Simulation summary

Calculations on ZrHf2Cu6As6 (P-31m) with PBEsol yield a theoretical bandgap of 0.00 eV. With HSE06, we obtain for CoNiCu (P4mm) a theoretical bandgap of 0.00 eV.